Computed values

Crystal & Symmetry & Method & Calculated density [g/cm³] & E_compound − E_competing phases [meV per atom] & Energy of cohesion [eV per atom] & Density of states at the Fermi level [per eV per atom] \\
\hline
niobium nickel telluride NbNiTe2 & Pmna, no. 53 & r²SCAN+rVV10 & 7.42 & -35 & 4.67 & 0.49 \\